Simulation summary

compound	symmetry	functional	bulk modulus B [GPa]
CaMgAuIn	Cmc2$_1$	PBEsol	58
CrNi$_5$	Amm2	MACE-MPA-0 (machine-learned potential)	202